| formula | space group | method | density of states within about 0.2 eV of the Fermi level [states/eV per atom] | mean Fermi velocity [10⁵ m/s] |
|---|---|---|---|---|
| La2RuPd | Fm-3m, no. 225 | optB88-vdW | 0.626 | 3.606 |